First-principles data

Crystal; Space group; System; Theory; Remark; Conduction-band effective mass [m_e]
CdHgZn2SeS3; Pm, monoclinic; -; DFT (PBEsol); -; 0.07
Sn2S3Se; Cm; sheet, 3 layers; r2SCAN+D3(BJ)-ATM; doubtful; 0.38
LiMg4B3N6; Im-3m, cubic; -; r2SCAN meta-GGA; -; 0.32
yttrium scandium aluminum nitride (YSc2Al3N6); P2/m, monoclinic; -; DFT (PBE); -; 0.30
aluminum gallium chloride (AlGaCl6); C2, monoclinic; -; PBEsol+D3; -; 1.99
Y2Lu2SO5; C2, monoclinic; -; DFT (PBE); -; 0.40
In2SeS; P-3m1; -; revPBE+D3(BJ); -; 0.11
Ge2BiSb3Te8; Pm; sheet, 1 layer; rev-vdW-DF2; -; 0.09